First-principles data

formula; system; method; electron affinity [eV]
germanium monophosphide; sheet, both in-plane lattice constants changed by -0.5%; PBE0@PBE; 3.3